{"formula": "TlGaF4", "sg": "I-4m2", "xc": "PET-MAD-S 1.6 (machine-learned potential)", "softest optical mode frequency at q = 0 (negative if unstable) [cm-1]": -56.52}
{"formula": "ordered KCl0.5Br0.5", "sg": "R-3m", "xc": "MACE-MPA-0+D3(BJ) (machine-learned potential)", "softest optical mode frequency at q = 0 (negative if unstable) [cm-1]": 83.75}
{"formula": "ordered Cd0.5Mg0.5Ga2O4", "sg": "F-43m", "xc": "MACE-MPA-0 (machine-learned potential)", "softest optical mode frequency at q = 0 (negative if unstable) [cm-1]": 121.0}
{"formula": "rhombohedral Sb", "case": "(0001) biaxial strain, ε = +1%", "xc": "DFT-LDA", "softest optical mode frequency at q = 0 (negative if unstable) [cm-1]": 92.71}
{"formula": "IrRh", "sg": "P4/mmm", "case": "-1.5% biaxial strain in the (001) plane", "xc": "vdW-DF-cx", "softest optical mode frequency at q = 0 (negative if unstable) [cm-1]": 171.7}
{"formula": "Ca3NbCAs2", "sg": "P-6m2", "xc": "MACE-MPA-0 (machine-learned potential)", "softest optical mode frequency at q = 0 (negative if unstable) [cm-1]": 41.47}
{"formula": "MoTe2", "case": "sheet, +2.4% uniaxial strain along a shortest lattice vector", "xc": "DFT (PBE)", "softest optical mode frequency at q = 0 (negative if unstable) [cm-1]": 108.4}
{"formula": "KAuBr2", "sg": "P-3m1", "xc": "PET-MAD-S 1.6 (machine-learned potential)", "softest optical mode frequency at q = 0 (negative if unstable) [cm-1]": -27.82}
{"formula": "2H-SiC", "case": "(0001) biaxial strain, ε = +1.5%", "xc": "Vashishta (force field)", "softest optical mode frequency at q = 0 (negative if unstable) [cm-1]": 267.2}
{"formula": "Mg3PSb", "sg": "P3m1", "case": "at p = 2 GPa", "xc": "DFT (PBEsol)", "softest optical mode frequency at q = 0 (negative if unstable) [cm-1]": 116.4}
{"formula": "ordered AlP0.5Sb0.5", "sg": "R3m", "case": "at p = 1 GPa", "xc": "MACE-MPA-0 (machine-learned potential)", "softest optical mode frequency at q = 0 (negative if unstable) [cm-1]": 75.58}
{"formula": "GaScO3", "sg": "C2/m", "xc": "SevenNet-0+D3(BJ) (machine-learned potential)", "softest optical mode frequency at q = 0 (negative if unstable) [cm-1]": 87.85}
{"formula": "CsNaH2O2", "sg": "Pm", "xc": "PBE+D3", "softest optical mode frequency at q = 0 (negative if unstable) [cm-1]": -166.1}
{"formula": "In6AlP7", "sg": "I-4m2", "xc": "MACE-MPA-0 (machine-learned potential)", "softest optical mode frequency at q = 0 (negative if unstable) [cm-1]": 44.60}
{"formula": "ordered HfSn0.5Si0.5O4", "sg": "I-4m2", "xc": "r2SCAN+D3(BJ)-ATM", "softest optical mode frequency at q = 0 (negative if unstable) [cm-1]": 47.66, "ε∞ (isotropic average)": 4.002, "orientationally averaged refractive index in the long-wavelength limit": 2.001, "extraordinary minus ordinary refractive index": 0.106}
{"formula": "TlAlSSe", "sg": "R3m", "case": "(0001) biaxial strain, ε = +2.25%", "xc": "PET-OMat-S (machine-learned potential)", "softest optical mode frequency at q = 0 (negative if unstable) [cm-1]": 37.77}
{"formula": "ordered Hg0.25Mg0.75S0.5Te0.5", "sg": "P3m1", "xc": "PET-OMat-S (machine-learned potential)", "softest optical mode frequency at q = 0 (negative if unstable) [cm-1]": 15.33}
{"formula": "marcasite-type RuSb2", "xc": "DFT (PBE)", "softest optical mode frequency at q = 0 (negative if unstable) [cm-1]": 86.02}
{"formula": "geversite (PtSb2)", "xc": "DFT (r2SCAN)", "softest optical mode frequency at q = 0 (negative if unstable) [cm-1]": 79.43}
{"formula": "AuAlSe2", "sg": "P-3m1", "xc": "DFT (r2SCAN)", "softest optical mode frequency at q = 0 (negative if unstable) [cm-1]": -54.52}
{"formula": "VSe2", "case": "sheet, on the lattice of VS2", "xc": "DFT (r2SCAN)", "softest optical mode frequency at q = 0 (negative if unstable) [cm-1]": 146.4}
{"formula": "ordered CsCl0.5Br0.5", "sg": "P4/mmm", "case": "(001) biaxial strain, ε = +3.6%", "xc": "DFT (PBEsol)", "softest optical mode frequency at q = 0 (negative if unstable) [cm-1]": 29.32}
{"formula": "CuInSSe", "sg": "Pmm2", "xc": "DFT (r2SCAN)", "softest optical mode frequency at q = 0 (negative if unstable) [cm-1]": 55.85}
{"formula": "CaMnSe2", "sg": "I4_1/amd", "xc": "DFT (PBE)", "softest optical mode frequency at q = 0 (negative if unstable) [cm-1]": 61.44}
{"formula": "Bi2Te2Se", "case": "sheet, -2% biaxial strain in its plane", "xc": "DFT (PBEsol)", "softest optical mode frequency at q = 0 (negative if unstable) [cm-1]": 39.42}
{"formula": "Hg5STe4", "sg": "I4/mmm", "xc": "AM05", "softest optical mode frequency at q = 0 (negative if unstable) [cm-1]": -28.01}
{"formula": "MoSeTe", "sg": "R3m", "xc": "PET-OMat-S+D3(BJ) (machine-learned potential)", "softest optical mode frequency at q = 0 (negative if unstable) [cm-1]": 142.1}
{"formula": "YHfC2", "sg": "R-3m", "xc": "DFT (PBEsol)", "softest optical mode frequency at q = 0 (negative if unstable) [cm-1]": 157.5}
{"formula": "Bi2ScAlO6", "sg": "P4/mmm", "xc": "MACE-MPA-0 (machine-learned potential)", "softest optical mode frequency at q = 0 (negative if unstable) [cm-1]": -272.1}
{"formula": "TiRuNiIr", "sg": "P4mm", "xc": "PET-OMat-S (machine-learned potential)", "softest optical mode frequency at q = 0 (negative if unstable) [cm-1]": 125.4}
{"formula": "wurtzite HgTe", "case": "(11-20) biaxial strain, ε = +1.2%", "xc": "Stillinger-Weber (force field)", "softest optical mode frequency at q = 0 (negative if unstable) [cm-1]": 37.62}
{"formula": "CdSiN2", "sg": "R3m", "xc": "MACE-MPA-0 (machine-learned potential)", "softest optical mode frequency at q = 0 (negative if unstable) [cm-1]": 118.9}